| Formula | Space group | Method | Result |
|---|---|---|---|
| NiSn2Te3 | P21/m, #11 | r²SCAN+rVV10 | density 6.78 g/cm³; energy above competing phases 47 meV/atom; cohesive energy 3.46 eV/atom; states at Fermi level 0.26 per eV per atom |
| Mn2FeO6 | P-31m | r²SCAN+U+rVV10 | density 4.66 g/cm³; energy above competing phases 173 meV/atom |